Simulation summary

HSE06+D3(BJ) predicts that C10H24Cu2N4O8 in P-1 (at 2 GPa) (remark: not the ground state; doubtful) has a m$_e$* of 4.90 m_0.
r2SCAN gives Cu2InBTe4 in I-4 (remark: doubtful) a m$_e$* of 0.40 m_0.
OFR2 gives SnGePb$_4$ in Cm a computed VBM–CBM gap of 0.00 eV.
r2SCAN predicts that KNaSe in P4/nmm has a crystal density of 2.710 g/cm³, an avg. NN distance r$_{NN}$ of 3.041 angstrom, a length of lattice vector a of 4.733 angstrom, a c-axis length of 7.716 angstrom and an average of the 4 shortest interatomic distances from the Na site of 2.909 angstrom.
HISS predicts that YRu3AlSn in P63/mmc (remark: doubtful: it includes the strain energy of another functional's geometry) has an E − E(P$\bar{6}$m2 ordering) of 14.29 meV per atom.
r2SCAN+SOC gives barium chromate(V) in R$\bar{3}$m (+0.75% equibiaxial strain in (10$\bar{1}$0)) a maximum on-site orbital magnetic moment (absolute value) of 0.015 Bohr magnetons.
PBEsol predicts that Sr$_8$SnPbO$_{12}$ in R$\bar{3}$ (uniaxial ε_[11$\bar{2}$0] = +2%, ε$_⊥$ = 0) has a strong-absorption onset (α = 10 μm⁻¹) of 3.180 eV, a reflectance at 589 nm of 14.02 %, an optical constant n at 589 nm of 2.197, an imaginary part of the refractive index at 589 nm of 0.000, an optical constant n at 193 nm of 2.301 and an imaginary part of the refractive index at 193 nm of 0.839.
optPBE-vdW gives Ir$_5$Cu in P4/mmm an atomic volume of 14.4 A^3/atom.
HSE06+D3(BJ) predicts that Sc2BiSbS6 in Cm (on the lattice of Sc2BiSbSe6) has a m$_e$* of 0.54 m_0.
PBEsol gives Li$_4$NCl in R$\bar{3}$m a low-frequency dielectric constant of 9.4.
r2SCAN predicts that GaAl$_4$P$_4$As in R3m (applied [0001]–[11$\bar{2}$0] shear of +1.2%) has a m$_h$* (harmonic average over directions) of 0.355 m_0, a median of the optical transition energies of 5.094 eV, a strain energy of 0.428 meV per atom and a σ$_{shear}$ of 0.546 GPa.
r2SCAN+rVV10 predicts that Sc4Ni3In in R-3m has a formation energy of -0.45 eV atom⁻¹.
HSE06 predicts that ZrIrCo$_4$ in F$\bar{4}$3m (+1.5% axial strain in the [001] direction) has a density of states N(E) averaged over approximately E$_F$ ± 0.2 eV of 0.448 states/eV per atom, a DOS spin polarization near E$_F$ of -8.03 % and a maximum local spin moment of 2.154 Bohr magnetons.
PET-OMat-S (machine-learned potential) gives SnGe$_5$SeTe$_5$ in Cm a formation energy of -0.15 eV atom⁻¹.
PBEsol gives Ti5CoSi2 in P-4m2 an atomic volume of 14.0 A^3/atom.
BEEF-vdW predicts that Eu$_2$PBr in R$\bar{3}$m (+2% axial strain in the [11$\bar{2}$0] direction) (remark: doubtful: the average over energy may be far from the value at the Fermi level itself, and can even change the other way) has a density of states N(E) averaged over approximately E$_F$ ± 0.2 eV of 1.808 states/eV per atom.
r2SCAN predicts that Sn3Ge7Si2 in Cm (+2% biaxial strain in the (010) plane) has a distance from Ge to its farthest first-shell neighbor of 2.696 angstrom and a strain perpendicular to the (010) plane of -1.020 %.
mBEEF gives YScIn$_6$ in P4/mmm a computed VBM–CBM gap of 0.00 eV.
r2SCAN gives MoPt$_2$Se$_4$STe in Cm an atomic volume of 22.0 A^3/atom.
LDA gives InAlPAs in P3m1 an atomic volume of 23.4 A^3/atom.
evGW0@r2SCAN gives Al$_2$PAs in Pmn2$_1$ (-1.2% axial strain in the [010] direction) a computed E$_g$ (direct) of 2.472 eV.
B3LYP gives Tl2BaCd2Se4 in C2/m (on the lattice of Cs2BaCd2Se4) a computed E$_g$ (direct) of 2.723 eV.
PBEsol gives Co2Pt5Pd3Si5 in R3m a density of states N(E) averaged over approximately E$_F$ ± 0.4 eV of 0.661 states/eV per atom, a DOS spin polarization near E$_F$ of -15.75 % and a maximum local spin moment of 0.929 Bohr magnetons.
PBEsol gives YFeB in P4/nmm (at 16 GPa) a volume change of -18.42 %.